At the HSE06 level, a vacant As site close to the coherent, pseudomorphic Al0.25Ga0.75As/GaAs(001) interface (7.8 Å into the Al0.25Ga0.75As from interface 2, at a site bonded to 1 Al + 3 Ga) (remark: one site in one model; this method missed its lab check) shows a 27Al isotropic hyperfine interaction at the main spin-bearing atom, charge state +2 of 163.2 MHz.